DFT results

Q: What does RPBE//rev-vdW-DF2 give for the MoOBr–MoSi<sub>2</sub>(110) adsorption system (tetragonal substrate, molybdenum/silicon surface termination) (remark: the same calculation in rev-vdW-DF2 missed its lab check on binding energies)?
A: The harmonic free energy of adsorption at 10 Pa and 200 °C is -2.64 eV, the harmonic free energy of adsorption at 10 Pa and 300 °C is -2.35 eV and the harmonic free energy of adsorption at 10 Pa and 400 °C is -2.05 eV.

Task: estimate the RPBE//rev-vdW-DF2 result for Si-terminated HfSi(210) (lattice constants b < c < a) with adsorbed SiCl<sub>2</sub> (remark: the same calculation in rev-vdW-DF2 missed its lab check on binding energies).
Answer: harmonic free energy of adsorption at 10 Pa and 200 °C -0.38 eV, harmonic free energy of adsorption at 10 Pa and 300 °C -0.12 eV and harmonic free energy of adsorption at 10 Pa and 400 °C 0.13 eV

Q: What does optB88-vdW//rev-vdW-DF2 give for NO adsorbed on Al/Ru-terminated RuAl(110) (remark: the same calculation in rev-vdW-DF2 missed its lab check on binding energies)?
A: The harmonic free energy of adsorption at 10 Pa and 200 °C is -1.59 eV, the harmonic free energy of adsorption at 10 Pa and 300 °C is -1.35 eV and the harmonic free energy of adsorption at 10 Pa and 400 °C is -1.12 eV.

Q: What does r2SCAN+rVV10//rev-vdW-DF2 give for cyclo[CH<sub>2</sub>CH<sub>2</sub>CH<sub>2</sub>CH<sub>2</sub>CH<sub>2</sub>CH<sub>2</sub>CH<sub>2</sub>CH<sub>2</sub>]* on Rh(100) (remark: the same calculation in rev-vdW-DF2 missed its lab check on binding energies)?
A: The harmonic free energy of adsorption at 10 Pa and 200 °C is 0.01 eV, the harmonic free energy of adsorption at 10 Pa and 300 °C is 0.26 eV and the harmonic free energy of adsorption at 10 Pa and 400 °C is 0.51 eV.

Q: What does RPBE//rev-vdW-DF2 give for CH<sub>3</sub>CH(CH<sub>3</sub>)NH<sub>2</sub> adsorbed on the (100) facet of NiAl with Al as the terminating layer (remark: the same calculation in rev-vdW-DF2 missed its lab check on binding energies)?
A: The harmonic free energy of adsorption at 10 Pa and 200 °C is 0.47 eV, the harmonic free energy of adsorption at 10 Pa and 300 °C is 0.73 eV and the harmonic free energy of adsorption at 10 Pa and 400 °C is 0.98 eV.

Q: What does optB88-vdW//rev-vdW-DF2 give for CH3CCH adsorbed on Ir(100) (remark: the same calculation in rev-vdW-DF2 missed its lab check on binding energies)?
A: The harmonic free energy of adsorption at 10 Pa and 200 °C is -2.22 eV, the harmonic free energy of adsorption at 10 Pa and 300 °C is -1.95 eV and the harmonic free energy of adsorption at 10 Pa and 400 °C is -1.68 eV.

Task: estimate the r2SCAN+rVV10//rev-vdW-DF2 result for adsorbed HBr on Sc–Si-terminated ScSi(010) (lattice constants ordered c < a < b) (remark: the same calculation in rev-vdW-DF2 missed its lab check on binding energies; some starts fell apart, so it may be short-lived).
Answer: harmonic free energy of adsorption at 10 Pa and 200 °C 0.57 eV, harmonic free energy of adsorption at 10 Pa and 300 °C 0.78 eV and harmonic free energy of adsorption at 10 Pa and 400 °C 0.98 eV